InAl5N3As3 [P3m1] was studied in DFT-PBEsol, where its electronic density of states near the Fermi level (within about 0.4 eV) equals 0.205 states/eV per atom. Within r²SCAN+rVV10, TiPt3SSe7 [Pm] (under uniaxial strain of +2.4% in the [010] direction) is found to have an electronic density of states near the Fermi level (within about 0.4 eV) of 0.189 states/eV per atom. Hf3VS8 [P2/m] was studied in LDA (VWN), where its electronic density of states near the Fermi level (within about 0.4 eV) equals 0.318 states/eV per atom, its spin polarization near EF equals 64.04 % and its largest single-site spin moment (m_max) equals 0.971 Bohr magnetons. SnSi7C4Ge4 [P3m1] ((0001)-plane biaxial strain: +0.8%) was studied in DFT-PBEsol, where its electronic density of states near the Fermi level (within about 0.4 eV) equals 0.131 states/eV per atom, its ΔE vs. the undeformed cell equals 1.084 meV atom⁻¹ and its mean in-plane stress σ∥ (positive = tensile) equals 1.585 GPa. SnSi2 [C2/m] was studied in AM05, where its electronic density of states near the Fermi level (within about 0.4 eV) equals 0.138 states/eV per atom. Within DFT (LDA), VW4Si10 [I4/mmm] (at 4 GPa) is found to have an electronic density of states near the Fermi level (within about 0.4 eV) of 0.210 states/eV per atom. Within DFT-PBEsol, Fe7CoPdNi5 [P4mm] (-1% biaxial strain in the (001) plane) is found to have an electronic density of states near the Fermi level (within about 0.4 eV) of 0.925 states/eV per atom, a spin polarization near EF of -25.88 %, a largest single-site spin moment (m_max) of 2.626 Bohr magnetons, a ΔE vs. the undeformed cell of 1.696 meV atom⁻¹ and a mean in-plane stress σ∥ (positive = tensile) of -2.265 GPa. Sn6O [P-31c] was studied in DFT-PBEsol, where its electronic density of states near the Fermi level (within about 0.4 eV) equals 0.464 states/eV per atom. ordered PdSi0.25Ge0.75 [P21/m] (6 GPa) was studied in DFT (LDA), where its electronic density of states near the Fermi level (within about 0.4 eV) equals 0.269 states/eV per atom. Within PBE+D3(BJ), La5AgPb3 [P63/mcm] (+1.6% biaxial strain in the (10-10) plane) (remark: doubtful) is found to have an electronic density of states near the Fermi level (within about 0.4 eV) of 0.954 states/eV per atom. SnZr2WTe8 [P3m1] was studied in DFT (LDA), where its electronic density of states near the Fermi level (within about 0.4 eV) equals 0.557 states/eV per atom. Within DFT-r2SCAN, B3N2P [P3m1] is found to have an electronic density of states near the Fermi level (within about 0.4 eV) of 0.051 states/eV per atom. Within DFT-PBEsol, HfTaNbN3 [P21/m] (under uniaxial strain of -2.4% in the [100] direction) is found to have an electronic density of states near the Fermi level (within about 0.4 eV) of 0.310 states/eV per atom, a ΔE vs. the undeformed cell of 6.554 meV atom⁻¹ and an applied uniaxial stress (σ > 0 for tension) of -7.919 GPa. Ba2LaCu2BiO7 [Pmm2] was studied in DFT-r2SCAN (remark: doubtful), where its electronic density of states near the Fermi level (within about 0.4 eV) equals 0.164 states/eV per atom. WReS4 [P-3m1] was studied in DFT-r2SCAN (remark: doubtful), where its electronic density of states near the Fermi level (within about 0.4 eV) equals 0.429 states/eV per atom. Fe9CoPt2 [P2/m] (sheared by +2.4% between the [001] and [010] axes) was studied in DFT-PBEsol, where its electronic density of states near the Fermi level (within about 0.4 eV) equals 0.826 states/eV per atom, its spin polarization near EF equals -39.13 %, its largest single-site spin moment (m_max) equals 2.742 Bohr magnetons, its ΔE vs. the undeformed cell equals 2.435 meV atom⁻¹ and its σ_shear equals 2.685 GPa. HfZr4AlN6 [Pm] was studied in DFT-PBEsol, where its electronic density of states near the Fermi level (within about 0.4 eV) equals 0.273 states/eV per atom. Within DFT-PBE, WZrGe2Si2 [Amm2] (lattice fixed to that of WMoGe2Si2) is found to have an electronic density of states near the Fermi level (within about 0.4 eV) of 0.322 states/eV per atom. Within DFT-r2SCAN, Ti2GeSi3 [C222] (+1.8% shear strain between [010] and [001]) is found to have an electronic density of states near the Fermi level (within about 0.4 eV) of 0.340 states/eV per atom, a ΔE vs. the undeformed cell of 1.241 meV atom⁻¹ and a σ_shear of 1.510 GPa. WTi3O8 [P2/m] was studied in DFT-PBE (remark: doubtful), where its electronic density of states near the Fermi level (within about 0.4 eV) equals 0.396 states/eV per atom. Within DFT-PBEsol, Lu2CoRu5B4 [Cmmm] ((010)-plane biaxial strain: -1%) is found to have an electronic density of states near the Fermi level (within about 0.4 eV) of 0.630 states/eV per atom, a ΔE vs. the undeformed cell of 3.198 meV atom⁻¹ and a mean in-plane stress σ∥ (positive = tensile) of -4.035 GPa. Within DFT-PBEsol, Zr3W2Si3 [P63/mcm] is found to have an electronic density of states near the Fermi level (within about 0.4 eV) of 0.540 states/eV per atom. simple cubic As was studied in DFT (LDA), where its electronic density of states near the Fermi level (within about 0.4 eV) equals 0.413 states/eV per atom. ordered Ba0.5Sr0.5O10 [P422] (under uniaxial strain of +1% in the [110] direction) was studied in DFT (LDA), where its electronic density of states near the Fermi level (within about 0.4 eV) equals 0.588 states/eV per atom.